1. CuInP2S6-type monolayer of CuBiP2Se6 at the transition state of uniform polarization reversal, the polar form is taken with its dipole pointing up, doped by two symmetric gates, carriers at 300 K, atoms held fixed: DFT (PBEsol) (remark: not checked against measurements) electronic free energy relative to its polar form with 10×10¹³ holes per cm² -82.93 meV per 10-atom cell, electronic free energy relative to its polar form with 3×10¹³ holes per cm² -6.41 meV per 10-atom cell, electronic free energy relative to its polar form with 1×10¹³ holes per cm² 21.61 meV per 10-atom cell, electronic free energy relative to its polar form with no carriers 36.84 meV per 10-atom cell, electronic free energy relative to its polar form with 1×10¹³ electrons per cm² 39.91 meV per 10-atom cell, electronic free energy relative to its polar form with 3×10¹³ electrons per cm² 39.61 meV per 10-atom cell